Simulation summary

| Formula | Symmetry | System | Functional | Remark | Result |
|---|---|---|---|---|---|
| rutile GeO2 | P4_2/mnm, #136 | nitrogen at the oxygen position (NO), spin magnetic moments of 1 and 0 μB in charge states +2 and +1, respectively, metastable in charge state +2 | HISS | one charge is never the lowest (negative U); such values missed their lab check | vertical emission energy for radiative capture of an electron by the defect in charge state +2 1.42 eV; vertical photoionisation energy for hole release from charge state +2 3.62 eV |
| single Au adatom at a close-packed step of fcc Co(100) | - | - | r2SCAN+rVV10 | - | total-energy difference, adatom at the base of the step minus adatom on the terrace -0.479 eV |
| a 5-layer stack of InSe in AbbA BccB AbbA BccB AbbA stacking | - | sites lettered from the bottom, anions in capitals | optB86b-vdW | not checked against measurements; sensitive to the choice of valence shells | interlayer binding energy per interface 18.84 meV/Å² |
| Hf0.5Zr0.5O2 in the tetragonal P42/nmc phase with 12.5% titanium substitution on the cation sublattice | - | lattice-matched to the polar phase's (001) plane under -2% biaxial strain, own minimum-energy orientation, cation disorder from a single Hf14Zr14Ti4O64 SQS | DFT (r2SCAN) | not checked against measurements; the tetragonal cell is distorted, and is tetragonal only on average | mean optical dielectric constant 4.99 |
| amorphous mixed oxide of indium, gallium and zinc in the atomic proportions 2:1:3 | - | O atom (bonded to 1 In and 3 Zn; to 1 In and 2 Zn without the defect; 2.76 Å from the defect) at an O vacancy holding one H (charge +1; as H on metal; the missing O was bonded to 1 In, 1 Ga and 2 Zn; nearest metals Zn at 1.8 Å, Zn at 1.9 Å, In at 2.2 Å, Ga at 2.3 Å and Zn at 3.4 Å) | LAK on r2SCAN geometries | such values missed their lab check; a learned potential made the glass | ¹⁷O quadrupolar coupling constant C_Q 3.62 MHz |
| clean (001)-oriented slab of monoclinic ZrO2 | - | etch step CCl4(g) → CCl3 (near the surface, with no covalent bond to it) + Cl (on 2 Zr), where the CCl3 is held as a cation (CCl4 breaking its C-Cl bond), in-plane supercell area: 1.07 nm2 | r2SCAN+rVV10 | the saddle may be that of another motion; the surface is metastable, as it has a lower form | zero-point vibrational energy correction to the barrier from the adsorbed state 0.00 eV; ZPE correction to ETS (referenced to separated reactants) 0.01 eV |
| bromine-terminated silicon (111) with one Si-Br bond per top-layer atom | - | etch step (*Si)3SiBr + HF(g) → (*Si)2SiBrF + *SiH (HF breaking the Si-Si back bond), lateral cell size: 1.15 nm² | HSE06-D3(BJ)//r2SCAN+rVV10 | r2SCAN+rVV10 missed its lab check on barriers; a higher saddle may lie on the way; other bonds change too | Ea (from the adsorbed state) 2.83 eV; transition-state energy relative to the separated reactants 2.67 eV |
| bare Al(111) | - | ordered monolayer of the thiol C12H26S (R-SH → RS* + ½ H2, R = dodecyl), 4.15 molecules per nm², 2 per cell | BEEF-vdW on rev-vdW-DF2 geometries | not checked against measurements | surface work function prior to functionalisation 4.27 eV |